Calculated properties

At the r2SCAN+rVV10 level, a short-circuited Mo(110)/Hf₀.₅Zr₀.₅O₂(001)/Mo(110) capacitor with a polar Pca2_1 film (8 cation planes thick, ordered alloy, bcc Mo strained to fit the film, abrupt single-domain model, polarization counted from cubic fluorite, with Zn in place of all the outermost cations and 1 O removed for each outermost cation at its top interface, polarized toward the top interface) (remark: not checked against measurements; the film became distorted at an interface) shows an out-of-plane zero-field polarization of the structure at the film center, relative to cubic fluorite of 56.0 μC/cm², an electric displacement field (D) at the film midplane of 56.2 μC/cm², a mid-film ε_⊥ (vs. bulk clamped to the film's in-plane lattice) of -0.1 % and an average out-of-plane polar off-centering of cations relative to anions in the bulk of 0.29 Å.